DFT results

* non-crystalline In–Ga–Zn oxide with [In]:[Ga]:[Zn] = 1:4:1, O atom (bonded to 3 Ga; 2.42 Å from the defect) at interstitial H (charge -1; as a hydroxyl; nearest metals Ga at 2.4 Å, In at 2.4 Å, Ga at 2.5 Å, Zn at 2.6 Å and Ga at 2.7 Å): HSE06 on r2SCAN geometries (remark: such values missed their lab check; a learned potential made the glass; metals trap two of the electrons, and in HSE06 such forms are almost never as stable as charge +1) ¹⁷O QCC (C_Q) 5.20 MHz
* As dangling bond backed by one each of Al, Ga and In, with an Br atom added, near the interface of Al$_2$O$_3$ on As-terminated In$_{0.5}$Ga$_{0.5}$As(001), 0.8 Å into the In0.5Ga0.5As from interface 2, the lower As-terminated (001) face of In0.5Ga0.5As against Al2O3: HISS (remark: one site in one model; the carrier is trapped on other atoms nearby; the site was built around H, so may be tight; a lower structure may be missing; the passivant also bonds to other atoms; a nearby site is lower; a lower state of another sort isn't counted; not checked against measurements) energy required to remove the Br atom to a free neutral atom at fixed defect charge 0 1.72 eV
* decomposition of adsorbed SiF$_2$CH$_3$ to adsorbed CH$_3$ and adsorbed SiF$_2$ on Co/Si-terminated CoSi$_2$(110): RPBE//rev-vdW-DF2 (remark: not checked against measurements) Δ$_r$E for separately adsorbed species 0.36 eV
* amorphous indium zinc oxide with an atomic In:Zn ratio of 1:3, O atom (of a hydroxyl; neighbours Zn at 2.00 Å (which has 4 O), Zn at 2.08 Å (4 O), Zn at 2.10 Å (4 O); H at 0.972 Å; 0.97 Å from the defect) at interstitial H (charge -1; as a hydroxyl; nearest metals In at 2.5 Å, Zn at 2.5 Å, Zn at 2.6 Å, Zn at 2.6 Å and Zn at 2.7 Å): HSE06 on r2SCAN geometries (remark: such values missed their lab check; a learned potential made the glass; it may ionize in a larger cell; metals trap two of the electrons, and in HSE06 such forms are almost never as stable as charge +1; includes a lasting rearrangement of the glass) ¹⁷O QCC (C_Q) -5.92 MHz, electric field gradient asymmetry parameter 0.33
* rocksalt magnesium oxide, Co atom occupying a Mg lattice site, net spin 3 μB at charge 0 and 2 μB at charge -1: DD-r2SCAN ε(0/-) − E$_v$ 6.50 eV, E$_c$ − ε(0/-) 2.12 eV
* vanadium aluminum carbide (#194), Rh$_{i}$ migration: RPBE on r2SCAN geometries (remark: not checked against measurements) E$_m$ in the (001) plane 0.24 eV, solution energy at the highest saddle point, relative to bulk Rh 2.16 eV
* Nb$_4$N$_3$ (#139), Mg diffusing by the vacancy mechanism, on Nb's site, paired with a vacancy of Nb, rich limits set by the pure elements or spontaneous vacancies, ignoring other compounds: RPBE on r2SCAN geometries (remark: the same calculation in r2SCAN missed its lab check; diffusion in real samples may be far faster) activation energy of diffusion with equilibrium vacancies, Nb-rich 4.65 eV, activation energy of diffusion with equilibrium vacancies, N-rich 3.28 eV
* substitutional Sc on the Si site 3.1 Å below the Ni-terminated δ-Ni$_2$Si(100) surface, axes b < a < c: rev-vdW-DF2 (remark: this method missed its lab check on pure metals; the clean slab may be magnetic; run without spin, though it may be magnetic; metastable, as a structure with a displaced host atom lies lower) ΔE$_{sub}$ (Sc from Sc(s), Si to Si(s)) 0.77 eV
* Bi monomer at an A step (square microfacet) on Cu(111): transition-state theory on PBEsol with r2SCAN+rVV10's prefactor (remark: the same calculation in r2SCAN+rVV10 missed its lab check on barriers; only a scale, as the barrier is under 3 kT) rate constant k(25 °C) per path for terrace hops 2.1e+11 s⁻¹, rate constant k(100 °C) per path for terrace hops 2.9e+11 s⁻¹, rate constant k(250 °C) per path for terrace hops 4.2e+11 s⁻¹, rate constant k(400 °C) per path for terrace hops 5.2e+11 s⁻¹
* 4H-silicon carbide, vanadium atom occupying a Si lattice site paired with the C vacancy, on the hexagonal site of C and the quasi-cubic site of Si, net spin 0 μB at charge -1 and 1 μB at charge -2, in a metastable form at charge -1: r²SCAN (remark: may be a broken-symmetry spin state; from an extrapolated curve; such barriers missed their lab check, and real ones can be far lower) classical barrier to hole trapping by the defect in charge state -2, from configuration-coordinate curves 2.13 eV
* non-crystalline In–Ga–Zn oxide with [In]:[Ga]:[Zn] = 2:1:3, In atom (bonded to 5 O; 3.67 Å from the defect) at interstitial H (charge -1; as H on metal; nearest metals In at 1.8 Å, Ga at 1.9 Å, Zn at 2.5 Å, Zn at 3.2 Å and In at 3.3 Å): HSE06 on r2SCAN geometries (remark: such values missed their lab check, which had only other elements; a learned potential made the glass; usually not the lowest form at this charge; includes a lasting rearrangement of the glass) ¹¹⁵In C_Q -126 MHz
* non-crystalline In–Ga–Zn oxide with [In]:[Ga]:[Zn] = 2:3:1, Ga atom (bonded to 4 O at 1.81 to 1.92 Å) (the higher in coupling of 2 such), defect-free, quenched sample 8: r2SCAN with semicore states (remark: such values missed their lab check; a learned potential made the glass) C_Q(⁷¹Ga) 36.6 MHz
* bare Ir(111), ordered monolayer of the amine C6H7N (R-NH2 → RNH2*, R = phenyl), 3.93 molecules per nm², 2 per cell: BEEF-vdW on rev-vdW-DF2 geometries (remark: this kind of calculation missed its lab check; such changes were mostly too negative) Φ$_{coated}$ − Φ$_{uncoated}$ -2.56 eV
* TiN(001)/a-Al$_2$O$_3$/TiN(001) (+5.2 O/nm²), N atom (bonded to 5 Ti at 2.07 to 2.20 Å; 3.1 Å from the defect's centre; in the electrode's outer plane) at N on O's site (1.9 Å into the amorphous Al2O3 from the electrode's outer plane) in a stack: r²SCAN (remark: one small model of the interface; the stack has a lower, rebuilt form) q$_{Bader}$(N) in the ground state -1.70 e
* amorphous gallium zinc oxide with an atomic Ga:Zn ratio of 5:1, O atom (bonded to 3 Ga; 2.96 Å from the defect) at an O vacancy holding two H (charge 0; as two H on metals; the missing O was bonded to 3 Ga; nearest metals Ga at 1.7 Å, Ga at 1.9 Å, Ga at 2.0 Å, Ga at 3.2 Å and Zn at 3.2 Å): HSE06 on r2SCAN geometries (remark: such values missed their lab check; a learned potential made the glass; includes a lasting rearrangement of the glass) ¹⁷O QCC (C_Q) 5.87 MHz
* theta-alumina, Hf atom occupying an Al lattice site paired with a Mg atom occupying an Al lattice site, charge +1, spin 1/2, on the Al site with 6 O at a mean 1.93 Å and the Al site with 6 O at a mean 1.93 Å, about C1 symmetry, nucleus: Mg with 6 O at 1.97 to 2.09 Å, part of the defect, 2.08 Å from the atom with the most spin: PBEsol on HSE06 geometries (remark: HSE06, which gave the structure, may spread the hole too far; the isotropic part lacks core polarization) isotropic part of the ²⁵Mg hyperfine tensor 1.48 MHz, anisotropic ²⁵Mg hyperfine coupling constant b (A∥ = a + 2b) -0.13 MHz